First-principles data

compound; space group; system; method; remark; result
β-Si3N4(0001) with 6.0 NH2 and 6.0 NH per nm²; -; "Ta atom (in Cl4H5HfN3Ta; bonded to 2 N and 4 Cl) of the adsorbed product of the step Hf-N-H* + TaCl5 → Hf-N-TaCl4* + HCl (earlier: HfCl4 binds at N-H and loses Cl as HCl, then NH3 replaces the grafted group's Cl with NH2, releasing HCl (three times)), coverage 0.67 per nm²"; r²SCAN ΔSCF on r²SCAN+rVV10 geometries; "not checked against measurements; the product may have lower forms; less sure for a transition metal in a compound"; "core-level Ta 4f7/2 binding-energy shift (relative to Ta bonded to 5 Cl in gaseous TaCl5) -4.41 eV; initial-state part of the Ta 4f7/2 shift (relative to Ta bonded to 5 Cl in gaseous TaCl5) -3.31 eV; final-state (screening) part of the Ta 4f7/2 shift (relative to Ta bonded to 5 Cl in gaseous TaCl5) -1.10 eV"
low-density amorphous InGaZnO4 (4.75 g/cm³); -; "Zn atom (bonded to 4 O; 3.43 Å from the defect) at interstitial H (charge -1; as H on metal; nearest metals Ga at 1.6 Å, Zn at 2.1 Å, Ga at 3.2 Å, Zn at 3.4 Å and In at 3.7 Å)"; r²SCAN; "not checked against measurements; a learned potential made the glass; usually not the lowest form at this charge; without the cell's charged background, about 0.2 eV higher per unit of positive charge; with the core hole its sign may differ"; "initial-state Zn 1s binding-energy shift (relative to its element's mean in the defect-free film) -0.32 eV; initial-state Zn 1s binding-energy shift (relative to the same atom without the defect) -0.08 eV"
zinc-blende InP; -; H dopant on a P site, uncharged, H shifted off its lattice site, akin to an interstitial next to a vacancy, 1E20 defects per cm³; PBEsol (partly with r²SCAN force constants) + T-matrix and Boltzmann transport; the same calculation in r2SCAN missed its lab check; "mean phonon-defect scattering rate (0.5 THz) 0.20 ns⁻¹; mean phonon-defect scattering rate (1 THz) 7.4 ns⁻¹; mean phonon-defect scattering rate (1.5 THz) 63 ns⁻¹; mean phonon-defect scattering rate (2 THz) 68 ns⁻¹; mean phonon-defect scattering rate (3 THz) 110 ns⁻¹"
decomposition of surface-bound CHCHCCH2O to surface-bound CHCHCCHO and hydrogen adatom on Ru(10-15); -; -; rev-vdW-DF2; not checked against measurements; reaction energy (each species adsorbed separately) -0.42 eV
a-Al2O3 slab with 7.2 surface OH per nm²; -; "reaction O-H* + HfCl4 → O-HfCl3* + HCl at a full inhibitor layer of aniline (bound by aniline + OH* → C6H6N* + H2O; 4.5 per nm²), less one molecule per cell,, A = 1.11 nm² per cell"; ωB97M-V//r²SCAN+rVV10; "not checked against measurements; one patch of a glass that a learned potential made; the slab has a lower form"; reaction energy (from the separated reactants to the separated products) -1.07 eV
Cl2 adsorbed on a bare RuAl(110) slab; -; coverage 1.00 per nm², reacted: split into 2 × Cl (on Al and Ru), 1 Cl-Cl bond opened; vdW-DF2; -; shortest bond from adsorbate Cl to surface Ru 2.63 Å
SiCl2I* -> SiClI* + Cl* on RhSi(011) with the MnP structure, Si-terminated, in the b < a < c setting; -; -; rev-vdW-DF2; not checked against measurements; reaction energy (each species adsorbed separately) -0.62 eV
dissociative electron attachment to gas-phase SiCl2(NH3) giving SiCl(NH3)⁻ (a weakly bound complex of fragments) + Cl; -; -; B2GP-PLYP-D3(BJ)//ωB97X-D3(BJ); not checked against measurements; thermochemical threshold energy at 0 K 3.86 eV
one added water molecule (whole or as two hydroxyls) in amorphous Ga-Zn oxide (Ga:Zn = 1:1); -; charge 0, as two hydroxyls, with O bonded to Ga at 2.01 Å, Zn at 2.10 Å, Ga at 2.14 Å, and O bonded to Ga at 2.01 Å, Zn at 2.04 Å; r²SCAN; a learned potential made the glass; "highest harmonic wavenumber of the defect's atoms, with the host held 3661 cm-1; mean Bader charge of that O -1.29 e"
clean AlAs(110); -; "band of the rock of CH3 bonded to C (the highest in wavenumber of 3 such; one mode per cell) at the reacting site after the step AsH2C(CH3)3(g) → AsHC(CH3)3* + H* (at two bonded surface atoms (bare Al and bare As)), in-plane cell area of 1.4 nm²"; GGA-PBEsol; "not checked against measurements; the product may have lower forms"; infrared intensity (per cell, field normal to the surface) 16 km/mol
gaseous Ta(NMe2)3; -; name: tris(dimethylamido)tantalum; ωB97M-V without VV10//ωB97X-D3(BJ); not checked against measurements; mean static electronic polarizability 25.3 Å³
Al5W; P6322; -; r²SCAN + SOC + Boltzmann transport; the same calculation in r2SCAN missed its lab check; "phonon-limited resistivity at 373 K (along a) 12.6 μΩ cm; phonon-limited resistivity at 373 K (along c) 19.4 μΩ cm; phonon-limited resistivity at 373 K (averaged over directions) 14.3 μΩ cm"